Simulation summary

* Ni2Si (dinickel silicide) (Pnma), Co2Si-type cell with c > a > b, [100] shear loading on (010), otherwise stress-free: DFT (r2SCAN) true shear stress at a shear strain of 1.4% 1.16 GPa, true shear stress at a shear strain of 3.5% 2.91 GPa, true shear stress at a shear strain of 7% 5.18 GPa, true shear stress at a shear strain of 10.5% 6.66 GPa, true shear stress at a shear strain of 11.4% 6.59 GPa, true shear stress at a shear strain of 12.2% 6.80 GPa
* MeOH adsorbed on bare rutile GeO2(110), molecular adsorption, coverage 0.93 nm⁻²: r2SCAN+rVV10 E_def(surface) 0.51 eV, adsorbate deformation energy 0.13 eV, adsorbate-surface interaction energy relative to the deformed fragments -2.39 eV, nonlocal correlation contribution to the adsorption energy (dispersion) -0.26 eV, zero-point vibrational energy difference upon adsorption 0.08 eV, highest harmonic vibrational frequency of the adsorbate 3167 cm-1
* one N atom replacing one O atom in amorphous In-Ga-Zn oxide (In:Ga:Zn atomic ratio 4:1:1): DFT (r2SCAN) (remark: a learned potential made the glass; not checked against measurements, and a related check on crystals missed; the sites that gave a value needn't be typical) σ(ΔE_rxn) over sites for filling V_O from ½N2 (q = +2 → -1, EF = EC) 0.69 eV
* C dangling bond with three Si neighbors and an added F atom near the polar 4H-SiC/SiO2 interface in model 2, 0.9 Å into the 4H-SiC from its (000-1) carbon-face interface with SiO2 (interface 2): hybrid DFT (HSE06) (remark: one site in one model; shallow levels aren't counted; a lower structure may be missing) stable charge state across the 4H-SiC band gap 0.00 e
* non-crystalline In–Ga–Zn oxide with [In]:[Ga]:[Zn] = 1:3:2, In atom (with a share of the trapped electrons; neighbours O at 2.12, 2.15, 2.21 and 2.23 Å; nearest metal In at 2.74 Å; 3.24 Å from the defect) at interstitial H (charge -1; as a hydroxyl; nearest metals Ga at 2.3 Å, Zn at 2.5 Å, Zn at 3.0 Å, In at 3.2 Å and Zn at 3.4 Å): r2SCAN ΔSCF (remark: not checked against measurements; a learned potential made the glass; metals trap two of the electrons, and in HSE06 such forms are almost never as stable as charge +1; without the cell's charged background, about 0.2 eV higher per unit of positive charge) ΔBE(In 3d) relative to the In mean in the defect-free film -0.62 eV
* initially clean Ge(100)-p(2×2) (asymmetric dimers) with 18.8 O/nm² added, recoil ejection of GeO from the surface, outward-normal kick to the whole GeO group incl. shared ligands, 3 Ge-O and 1 O-Ge bonds to the surface, Ge 1.11 Å below the highest atom, 1.28 nm² cell, 0 K: RPBE on r2SCAN geometries (remark: the same calculation in r2SCAN missed its lab check on differences between elements' cohesive energies) E_removal (neutral GeO to infinite separation, unrelaxed) 9.07 eV
* PH3/hydroxylated MgO(111) with 13.1 bridging OH nm⁻², molecular adsorption, coverage 1.09 nm⁻²: r2SCAN+rVV10 total Bader charge summed over the adsorbate atoms, net of nuclear charge 0.01 e, vacuum level shift ΔE_vac due to adsorption 0.03 eV
* MoP (molybdenum phosphide) (P-6m2), V impurity, chemical potentials bounded by the elemental phases or spontaneous vacancy formation, competing compounds not considered: PBEsol on r2SCAN geometries (remark: the same calculation in r2SCAN missed its lab check) activation energy for Mo-vacancy-mediated diffusion at equilibrium under Mo-rich conditions, referenced to the most stable site 6.53 eV, P-rich equilibrium activation enthalpy of diffusion via V_Mo, with its most stable site as the zero of energy 5.00 eV